Computed values

Al₅GaN₅P [P3m1], biaxially strained by +3% in the (0001) plane / DFT (PBEsol) / electronic density of states near the Fermi level (within about 0.4 eV): 0.047 states/eV per atom / strain energy E_s: 19.13 meV/atom / avg. in-plane stress (+ = tension): 8.243 GPa
Ru₂ZrSc [I4/mmm] / r2SCAN meta-GGA / electronic density of states near the Fermi level (within about 0.4 eV): 0.465 states/eV per atom
Ti₂W₄C₃Si₃ [P3m1] / r2SCAN meta-GGA / electronic density of states near the Fermi level (within about 0.4 eV): 0.474 states/eV per atom
Cr₂V₃ [Fmmm] / MS2 / electronic density of states near the Fermi level (within about 0.4 eV): 1.208 states/eV per atom
Th₄SiGe₃Se₄ [C2/m] / r2SCAN meta-GGA / electronic density of states near the Fermi level (within about 0.4 eV): 0.190 states/eV per atom / ω_max(Γ) of the simulation cell: 291.7 cm⁻¹
Pd6Au2CdAg3 [I4mm] / rev-vdW-DF2 / electronic density of states near the Fermi level (within about 0.4 eV): 0.602 states/eV per atom
V3Ta2WC6 [P4mm] / AM05 / electronic density of states near the Fermi level (within about 0.4 eV): 0.478 states/eV per atom
Cd₂La [P6/mmm] / rSCAN / electronic density of states near the Fermi level (within about 0.4 eV): 0.728 states/eV per atom